Simulation summary

PET-OMAD-S (machine-learned potential) gives CuAlTe2 (#122) a ΔHf of -0.28 eV atom⁻¹.